scalar-relativistic MP2 gives the isolated neutral O–P diatomic system (lowest-energy electronic solution found, classical scattering integral over the repulsive part of the pair potential, energy as E_CM) (remark: not checked against measurements) a momentum-transport cross section for collisions at 100 eV of 2.01 Å², a momentum-transport cross section for collisions at 300 eV of 1.13 Å², a momentum-transport cross section for collisions at 1000 eV of 0.463 Å² and a momentum-transport cross section for collisions at 3000 eV of 0.184 Å². RPBE on rescaled r²SCAN geometries predicts that a freestanding 0.68-nm-thick (110)-oriented thin film of Ir (Fm-3m, No. 225) (5 atomic layers thick, top surface covered by an ordered oxygen overlayer at 9.5 atoms nm⁻²) has a DOS at E_F per conductor atom of 1.10 states/(eV atom). a collision-limit estimate on ωB97M(2)//PBE0-D3(BJ) predicts that the gas-phase reaction SnMe2(OMe)2 → SnMe(OMe)2 + Me (remark: not checked against measurements) has a log10 of the upper-bound first-order rate constant (s⁻¹) in the high-pressure limit at 200 °C of -13.4, a log10 of the upper-bound first-order rate constant (s⁻¹) in the high-pressure limit at 300 °C of -7.8 and a log10 of the upper-bound first-order rate constant (s⁻¹) in the high-pressure limit at 400 °C of -3.9. DFT-r2SCAN predicts that the nitrogen–nitrogen complex (N_{i}–N_{i}) in monoclinic HfO2 (charge +4, Ci symmetry, local vibrational mode: the highest of 5, shared by the defect's N and N) has a mode kinetic energy fraction on one of the two defect N atoms of 0.42, a proportion of the vibrational mode's kinetic energy carried by the other atom of the defect's N pair of 0.41, a kinetic energy distribution (KED) fraction for the more strongly contributing of 2 O atoms located 1.42 Å from the defect N of 0.04, a kinetic energy distribution (KED) fraction for the more weakly contributing of 2 O atoms located 1.42 Å from the defect N of 0.04, a kinetic energy distribution (KED) fraction for the more strongly contributing of 2 O atoms located 1.41 Å from the defect N of 0.04 and a kinetic energy distribution (KED) fraction for the more weakly contributing of 2 O atoms located 1.41 Å from the defect N of 0.04. r²SCAN on HSE06 geometries predicts that N on Si's site in diamond cubic Si (Fd-3m) (charge 0, spin 1/2, about C3v symmetry, nucleus: N with 3 Si at 1.84 Å, part of the defect, 3.14 Å from the atom with the most spin) (remark: in a test radical the isotropic part was over 25% off the all-electron value) has a ¹⁴N isotropic hyperfine coupling constant of 37.9 MHz and a ¹⁴N anisotropic hyperfine constant b (A∥ = a + 2b) of 2.15 MHz. rev-vdW-DF2 predicts that H2 adsorbed on Si-terminated IrSi(011) (axes b < a < c) (remark: this method missed its lab check) has an adsorption energy, with more negative values meaning stronger binding of -0.06 eV. r²SCAN+rVV10//rev-vdW-DF2 predicts that adsorbed SiFI3 on Si-terminated NiSi2(111) (remark: the same calculation in rev-vdW-DF2 missed its lab check on binding energies) has a harmonic ΔG_ads at 200 °C, 10 Pa of 0.68 eV, a harmonic ΔG_ads at 300 °C, 10 Pa of 0.95 eV and a harmonic ΔG_ads at 400 °C, 10 Pa of 1.22 eV. optB88-vdW//r²SCAN+rVV10 predicts that the reaction O-[C6H15Si]* + HfCp(NMe2)3 → O-Hf(C5H5)(NMe2)2* + [C6H15Si]NMe2 (HfCp(NMe2)3 = (cyclopentadienyl)tris(dimethylamido)hafnium) at a full inhibitor layer of butyl(dimethylamino)dimethylsilane (bound by SiMe2(nBu)(NMe2) + H* → SiC6H15* + C2H7N; 2.1 per nm²), less one molecule per cell, on amorphous SiO2 surface bearing 4.1 OH groups per nm² (cell footprint 1.45 nm²) (remark: not checked against measurements; from a constrained structure, not a true saddle; one patch of a glass that a learned potential made; the slab has a lower form) has a TS energy relative to separated reactants of 0.57 eV and a surface reaction barrier starting from the adsorbed state of 1.91 eV. PBEsol ΔSCF on r²SCAN+rVV10 geometries predicts that a C atom (in C4H4S; bonded to H and C, and to 3 Co of the surface) of reacted thiophene (rearranged) on clean Co(0001) (at a coverage of 1.19/nm²) (remark: its lab check passed, but had no case like this; other products may be lower) has a C 1s core-level binding energy relative to E_F (calibrated against one experimental peak) of 283.95 eV. r²SCAN+rVV10 gives wurtzite AlN alloyed with Ca and Ti at 16.7% and 16.7% of the cation sites, respectively (film orientation (0001), -1% biaxial strain, single quasi-random Al32Ca8Ti8N48 supercell, mono-domain) (remark: this method missed its lab check) an effective d33 of a film clamped by its substrate, along the film normal of 4.97 pm/V. r²SCAN+rVV10//rev-vdW-DF2 predicts that SiH2Cl2* → SiHCl2* + H* on Mo(110) (remark: the same calculation in rev-vdW-DF2 missed its lab check; it probably has a faster way to split; further bonds break past the saddle) has an E_TS − E_IS, with the adsorbed reactant as initial state of 0.02 eV and an E_TS relative to the gas-phase reactant of -2.85 eV. DFT-r2SCAN gives wurtzite GaN with Ca on 8.33% of the cation sites and Ge on 8.33% of the cation sites (stress-free, one quasi-random Ga40Ca4Ge4N48 cell) (remark: not checked against measurements) an ε_⊥^S (static, E ⊥ c) of 10.15 and a κ_33 (static, fixed strain) of 11.18. rev-vdW-DF2//r²SCAN+rVV10 gives the etch step (*Ge)2(*GeH)GeH + H2(g) → (*Ge)(*GeH)GeH2 + *GeH (H2 breaking the Ge-Ge back bond) on hydrogen-passivated Ge(100)-2×1 surface with one hydrogen atom on each dimer atom (computational cell spanning 1.28 nm² in the surface plane) (remark: not checked against measurements) an adsorption energy of the pre-reaction complex (negative if exothermic) of -0.06 eV and a product energy relative to the separated reactants of 0.82 eV. rev-vdW-DF2 gives O-precovered Rh(111) (7.9 O per nm²) with adsorbed CHC (1.01 nm² of surface per periodic cell) (remark: this method missed its lab check on clean surfaces; the layer rearranges into a higher form than its reference, and a lower one may exist; the search may have missed a lower arrangement of the layer) an energy of formation from CH4(g) and H2(g) of 3.79 eV and a ΔE_ads relative to the clean surface (positive = weaker adsorption) of 1.35 eV. DFT-HSE06 predicts that bismuth incorporated on the carbon sublattice (Bi_{C}) in zinc-blende SiC (remark: spin-orbit coupling matters here, and is left out; a charge may not be stable; this method missed its lab check) has a (2+/1+) double donor level above the valence band of 0.06 eV and a (2+/1+) double donor level below the conduction band of 2.16 eV. PBEsol (partly with r²SCAN force constants) + 3- and 4-phonon and isotope scattering predicts that wurtzite ZnO (P63mc) (remark: not checked against measurements; the longest shear waves are probably too slow) has a ⟨τ_ph⁻¹⟩ (0.5 THz, 300 K) of 5.6 ns⁻¹ and a ⟨τ_ph⁻¹⟩ (1 THz, 300 K) of 8.6 ns⁻¹. CCSD(T)//PBE0-D3(BJ) gives the gas-phase reaction CoCl2 → CoCl + Cl (remark: a large T1 diagnostic) a bond dissociation enthalpy at 298 K of 427.7 kJ/mol. ωB97M-V/SMD//B3LYP-D4 predicts that the first transition state in the aqueous cleavage of the Si-N bond of Si(OH)2-NH in the ring Si(OH)2NH(SiH2NH)3 (a cluster model of silicon nitride) by HF2⁻ (3 further explicit waters, etchant at 1 mol/L, associative path; at this point: Si-F forms) has a Wiberg index of the scissile Si–N bond to the leaving group of 0.77, an IAO charge on the central Si atom of 1.82 e, an IAO partial charge of the leaving nitrogen atom of -1.19 e and a WBI of the forming Si–F bond of 0.14. PBE0-D3(BJ)//ωB97X-D3(BJ) gives the oxidative addition reaction PtCl2(CO)2 + H2 → PtH2Cl2(CO)2 in the gas phase (remark: the same calculation in ωB97M-V missed its lab check on transition metals' reaction enthalpies) a ΔH_r(T = 298 K) of 85.3 kJ/mol. ωB97M-V//ωB97X-D3(BJ) predicts that gaseous RuH2F (name: fluorodihydridoruthenium) (remark: a species has a lower, rearranged form) has a ground-state multiplicity of 2. r²SCAN+rVV10 predicts that an adatom of Ni on free-standing monolayer 2H-WSe2 (remark: not checked against measurements) has a neutral defect formation energy referenced to fcc Ni of 2.25 eV. r²SCAN-D4/SMD//B3LYP-D4 with no outer waters gives the aqueous conversion of [WO(O2)3]²⁻ (roughly pentagonal bipyramidal, singlet, ligand bound by 6 O) to [WO(HO2)(O2)2(OH)]²⁻ (pentagonal bipyramidal, singlet, ligand bound by 5 O, protonated at O) (balanced by liquid water; ligand, in any protonation state: peroxide) (remark: not checked against measurements) a ΔG°(25 °C) of 13.9 kJ/mol. r²SCAN on HSE06 geometries predicts that N on O's site next to a vacancy of O in monoclinic ZrO2 (P21/c) (charge 0, spin 1/2, on the O site with 4 Zr at a mean 2.21 Å and the O site with 3 Zr at a mean 2.09 Å, about C1 symmetry, nucleus: Zr with 7 O at 2.06 to 2.28 Å, 3.39 Å from the atom with the most spin) has a spin density integrated over the atom's Voronoi cell of 0.007 electrons. PBE0-D3(BJ)//ωB97X-D3(BJ) predicts that the gas-phase ion-pair formation e⁻ + SnCl4(NH3) → SnCl3(NH3)⁺ + Cl⁻ + e⁻ (remark: not checked against measurements) has a thermodynamic energy threshold E_thr at 0 K of 6.85 eV.